Simulation summary

gaseous Cr(CO)5(OH2) (name: aquapentacarbonylchromium) was studied in ωB97M-V//ωB97X-D3(BJ), where its C 2p weight in the excess-electron MO of the fragmented anion equals 38 %, its Cr 3d weight in the excess-electron MO of the fragmented anion equals 29 %, its O 2p weight in the excess-electron MO of the fragmented anion equals 21 %, its proportion of the fragmented anion's extra-electron orbital not accounted for by shells occupied in the isolated atoms equals 5 % and its RMS orbital radius r_rms of the additional electron in the fragmented negative ion equals 2.0 Å.